First-principles data

AlMo in Cmmm was studied in PBE, where its density of states within about 0.2 eV of the Fermi energy equals 0.590 states/eV per atom.
Within PBE, a 2D sheet of W2VS3Se3 is found to have a density of states within about 0.2 eV of the Fermi energy of 0.325 states/eV per atom, a spin polarization near E_F of -0.34 % and a maximum site-projected spin moment of 0.531 Bohr magnetons.
TiCoCuAl in P4mm was studied in PBEsol, where its density of states within about 0.2 eV of the Fermi energy equals 0.697 states/eV per atom and its ⟨v_F⟩ equals 3.016 10⁵ m/s.
Within PW91, Hf3MoC2N2 in P4mm is found to have a density of states within about 0.2 eV of the Fermi energy of 0.412 states/eV per atom.
RuNi2Ga in Fm-3m (pressurized to 12 GPa) was studied in LAK, where its density of states within about 0.2 eV of the Fermi energy equals 0.652 states/eV per atom, its ⟨v_F⟩ equals 4.311 10⁵ m/s, its spin polarization near E_F equals -41.66 % and its maximum site-projected spin moment equals 1.649 Bohr magnetons.
Within LDA+SOC, Pt4SiGe3 in Pm (+3% biaxial strain in the (100) plane, other dimensions held) is found to have a density of states within about 0.2 eV of the Fermi energy of 0.321 states/eV per atom.
Within LAK, Zr2TiPtSi4 in Pm (ε_biax = -3% in the (001) plane) is found to have a density of states within about 0.2 eV of the Fermi energy of 0.438 states/eV per atom.
CuSn4 in Ccce (ε_biax = +1.5% in the (010) plane) was studied in PBE (remark: doubtful), where its density of states within about 0.2 eV of the Fermi energy equals 0.498 states/eV per atom and its E_strain equals 3.554 meV atom⁻¹.
Within PBEsol, ordered Hf0.2Ti0.8N in I4/m (ε_biax = -1.5% in the (100) plane) is found to have a density of states within about 0.2 eV of the Fermi energy of 0.426 states/eV per atom, an E_strain of 9.894 meV atom⁻¹ and a mean in-plane stress σ_∥ (positive = tensile) of -10.35 GPa.
Sn2Pd in I4/mmm (using the Bi2Pd cell parameters) was studied in rev-vdW-DF2, where its density of states within about 0.2 eV of the Fermi energy equals 0.512 states/eV per atom and its ⟨v_F⟩ equals 7.590 10⁵ m/s.
Sn2RuTaO6 in Pmm2 was studied in PBEsol, where its density of states within about 0.2 eV of the Fermi energy equals 0.312 states/eV per atom, its spin polarization near E_F equals -19.58 % and its maximum site-projected spin moment equals 0.475 Bohr magnetons.
Within r2SCAN, W2Ta in P-3m1 (using the W2Mo cell parameters) is found to have a density of states within about 0.2 eV of the Fermi energy of 0.397 states/eV per atom.